Crystal	Case	Theory	Remark	Formation energy E_f with respect to gaseous H2O, CH4 and H2 [eV]	ΔE_ads relative to the clean surface (positive = weaker adsorption) [eV]
COOH adsorbed on Ru(0001) precovered with 11.8 O per nm²	1.02 nm² cell	rev-vdW-DF2	this method missed its lab check on clean surfaces	1.82	0.81